Calculated properties

formula; space group; system; functional; remark; result
InAl2As3; Cc; (010) surface, 12.3 Å film; SOGGA; -; EA 4.08 eV
MoVS3Te; P-6m2; neutral S-on-Te antisite, 36-atom cell, from the pure elements; SevenNet-l3i5 (machine-learned potential); doubtful: it includes the strain energy of another functional's geometry; energy of formation -1.32 eV
SrGeOSe2; P212121; Ca substituting for Sr, 1 in 8; GGA-PBEsol; -; energy of substitution 0.28 eV
BeCl3Cs; C2/m, no. 12; chlorine-site selenium (SeCl) (3-fold site), 1 in every 18 substituted; GGA-PBEsol; -; energy of substitution 2.89 eV
(001)-oriented rock-salt SSr surface; Fm-3m, no. 225; slab thickness = 9.0 Å; r²SCAN; -; EA 1.70 eV
(010)-oriented Ba6FO5 surface; C2/m, no. 12; slab thickness = 17.4 Å; r²SCAN+D3(BJ); -; computed E_g 0.00 eV
TaW7; R-3m, no. 166; -; TM; -; density of states within about 0.4 eV of the Fermi energy 0.372 states/eV per atom
orthorhombic LaGaO3; Pnma; -; GGA-PBEsol; -; formation energy per atom -2.77 eV atom⁻¹
Au2CuZn4; R-3m; -; r²SCAN+SOC; -; density of states within about 0.2 eV of the Fermi energy 0.260 states/eV per atom
LaY2Ni4Zn2; C2/m; Sc substituting for Y, 1 in 8; HSE; -; energy of substitution 0.04 eV
(110)-oriented FeTaZr2 surface; P4mm, no. 99; slab thickness = 6.6 Å; DFT-LDA; -; computed E_g 0.00 eV
Ca4IrO6; R-3c, no. 167; calcium-site lanthanum (LaCa) (8-fold site), 1 in every 16 substituted; GGA-PBEsol; -; energy of substitution -1.69 eV
RuSe2; C2/m, no. 12; -; r²SCAN+D3(BJ); -; density of states within about 0.4 eV of the Fermi energy 0.309 states/eV per atom
NbS; P-3m1, no. 164; niobium-site titanium (TiNb), 1 in every 18 substituted; SG4; -; density of states within about 0.4 eV of the Fermi energy 0.602 states/eV per atom
Cr2GaS8Ti2; Imm2, no. 44; neutral titanium vacancy (VTi), 26-atom supercell, referenced to the pure elements; r²SCAN+rVV10; doubtful: it includes the strain energy of another functional's geometry; energy of formation 6.02 eV
Al5Cu2NiRu6; P4mm, no. 99; -; PBEsol+SOC; -; density of states within about 0.4 eV of the Fermi energy 0.918 states/eV per atom
1T-Te2Zr; -; zirconium-site rhenium (ReZr), 1 in every 9 substituted; r²SCAN+SOC; -; "density of states within about 0.4 eV of the Fermi energy 0.301 states/eV per atom; largest atomic spin magnetic moment 1.860 μ_B; maximum magnitude of the site-projected orbital moment 0.084 μ_B"
Zr4NiAg; P4/mcc; (101) surface, 6.2 Å film; r²SCAN; -; vacuum work function 3.48 eV
FeMn2Pd8Pt; Cm, no. 8; -; HSE; -; "density of states within about 0.4 eV of the Fermi energy 0.450 states/eV per atom; spin polarisation of the electronic states near the Fermi level -47.44 %; largest atomic spin magnetic moment 4.407 μ_B"
LiCd2AlSe4; I-4; neutral Se vacancy, 40-atom cell, from the pure elements; GGA-PBEsol; -; energy of formation 2.99 eV
Al3Au8; R-3c, no. 167; aluminum-site lead (PbAl) (site 3 of 3), 1 in every 12 substituted; optPBE-vdW; doubtful: it includes the strain energy of another functional's geometry; energy of substitution 1.52 eV
Ni7Pd3; C2/m, no. 12; neutral nickel vacancy (VNi) (site 1 of 4), 30-site supercell; GGA-PBEsol; doubtful: the k-mesh, or the interpolation on it, may be too coarse; total magnetization of the cell 16.9 μ_B
Bi2O12S3; C2/c, no. 15; sulfur-site selenium (SeS) (site 1 of 2), 1 in every 6 substituted; HSE; -; "computed max. energy gap near E_F 5.675 eV; computed E_LUMO − E_HOMO 5.675 eV"
GaInSeTe; R3m, no. 160; -; M06; -; "computed max. energy gap near E_F 0.916 eV; computed E_LUMO − E_HOMO 0.916 eV"